Simulation summary

VMoPt14 [P4/mmm], neutral H interstitial, 32-atom cell by MGGAC => near-Fermi-level density of states (DOS, window half-width ≈ 0.4 eV) 0.890 states/eV per atom, spin polarization near the Fermi level 14.94 %, net μ_spin per cell 2.842 Bohr magnetons, highest spin magnetic moment among all atomic sites 1.571 Bohr magnetons
CoNi2Al2, (001) film, about 7 Å thick (on the ordered crystal's own axes), with Pt for the outermost Ni by PBEsol => E_vac − E_F 5.47 eV
trigonal MgMn2O8 [P-3m1], 2D form, N = 3 layers by mTASK => IP 8.86 eV
tetragonal Sc4FeGa3 [P4/mmm] by HLE17 => near-Fermi-level density of states (DOS, window half-width ≈ 0.2 eV) 0.434 states/eV per atom
orthorhombic LaTaN2O [Pmc2_1], N-site C (4-fold site), 1 of 16 replaced by r2SCAN+D3(BJ)-ATM => calculated E_gap (HOMO-LUMO) 0.454 eV
orthorhombic Rb2PdF3Br [Amm2], (110) face, 7.2 Å slab by r²SCAN (remark: doubtful: the cells may differ in a second way, such as a distortion that only some of them made, so their differences needn't come from the stated change) => surface formation energy 0.25 J/m2
zinc-blende indium(III) phosphide [F-43m], (110) face, 6.2 Å slab by r²SCAN => IP 5.42 eV; vs experimental value: ionisation energy = 5.69 eV (zincblende, (110) face, 300 K, photoemission)
orthorhombic In3Ga3As2Sb4 [Pmm2], Ga-site Ge (site 1 of 3), 1 of 6 replaced by r²SCAN => cell length a 4.398 Å, b lattice parameter 4.412 Å, length of lattice vector c 18.61 Å, average bond length at the dopant site (4 nearest neighbors) 2.709 Å, relative change in volume per atom 0.967 %
triclinic YPSe4 [P-1], 2D form, N = 2 layers by rVV10 => electron effective mass m* 0.75 m_e
orthorhombic ordered ScSe0.75S0.25 [Cmmm], Se-site Cl (site 2 of 2), 1 of 12 replaced by HSE06 => substitutional energy 1.36 eV
tetragonal CaCu2Al2 [I4/mmm], Al-site Ga, 1 of 10 replaced by r²SCAN => near-Fermi-level density of states (DOS, window half-width ≈ 0.4 eV) 0.460 states/eV per atom
monoclinic MgCdZn2Se4 [Cm] by HSE06 => volume per atom 25.3 Å³ per atom
orthorhombic KCuS [Pnma], (001) face, 9.3 Å slab by HSE06 => IP 4.48 eV
monoclinic ordered GeS0.125Se0.875 [Cm], neutral Ge-on-Se antisite (site 3 of 5), 32-site supercell by HSE06 => calculated widest band gap in the vicinity of the Fermi level 0.495 eV, calculated E_gap (HOMO-LUMO) 0.495 eV
hexagonal SrCuBi [P-6m2] by PET-OMAD-S (machine-learned potential) => bulk modulus B_0 42 GPa
rhombohedral CoCu [R-3m] by PET-OMat-S (machine-learned potential) => volume per atom 11.3 Å³ per atom
Hf4InGa [P4/mcc] by r2SCAN+rVV10 => near-Fermi-level density of states (DOS, window half-width ≈ 0.4 eV) 0.938 states/eV per atom
tetragonal ordered In0.2Ga0.8Sb [I-4], (100) face, 9.8 Å slab by MACE-MPA-0 (machine-learned potential) => surface formation energy 0.56 J/m2
orthorhombic Si2CGe [Fmm2], (110) face, 4.9 Å slab by TASK => IP 5.00 eV
monoclinic LaPd2Sn2 [C2/m], (010) face, 13.6 Å slab by r2SCAN+SOC => E_vac − E_F 3.95 eV
MgAgAs-type TiPtGe, Ge-site vanadium, doped with 25% vanadium by LMBJ (remark: doubtful: the moment doesn't fit the electron count, so bands are partly filled on this k-mesh) => calculated widest band gap in the vicinity of the Fermi level 0.324 eV, calculated E_gap (HOMO-LUMO) 0.000 eV
orthorhombic NiPdZn10 [Imm2] by SevenNet-l3i5 (machine-learned potential) => polycrystalline transverse sound velocity 1.494 km s⁻¹, Θ_D (elastic) 208.2 K
Cd2ZnS3 [P63mc], (10-10) surface, 3.5 Å film by HSE06 => calculated lowest direct band-gap energy E_dir 3.139 eV
LaPd2GaGe [P4/nmm] by PBEsol => elastic constant C33 151.7 GPa, elastic constant C44 44.56 GPa, Hill-averaged Poisson ratio 0.388, longitudinal wave speed c_L in a polycrystal 4.250 km s⁻¹, polycrystalline transverse sound velocity 1.820 km s⁻¹, Θ_D (elastic) 229.6 K
trigonal In2Ga2N3As [P3m1], (11-20) face, 5.3 Å slab by r²SCAN => mean NN distance 2.006 Å, height difference between the highest and lowest nuclei in the film 4.646 Å, minimum interatomic distance 1.835 Å
orthorhombic ScPdIn2 [Cmcm], (001) face, 10.9 Å slab by LDA => near-Fermi-level density of states (DOS, window half-width ≈ 0.2 eV) 0.627 states/eV per atom
Y2PtAl [P4/mmm] by SG4 => near-Fermi-level density of states (DOS, window half-width ≈ 0.2 eV) 0.403 states/eV per atom, ⟨v_F⟩ 4.945 10⁵ m/s
trigonal MoCo3Si5 [P3m1] by r2SCAN+rVV10 => near-Fermi-level density of states (DOS, window half-width ≈ 0.2 eV) 0.208 states/eV per atom
Mg6Ga5Al [Immm], (001) surface, 6.4 Å film by MACE-MPA-0 (machine-learned potential) => surface formation energy 0.60 J/m2
cubic SrPo (strontium polonide) [Fm-3m], (001) face, 6.8 Å slab by HSE06 => calculated band gap E_g 2.66 eV
HfSi2 (hafnium disilicide), thin (0001)-oriented layer, about 11 Å thick, with niobium in place of the outermost hafnium by HSEsol => E_vac − E_F 4.05 eV
orthorhombic Ti2VO4 [Fdd2] by r²SCAN (remark: doubtful) => E_form -2.88 eV atom⁻¹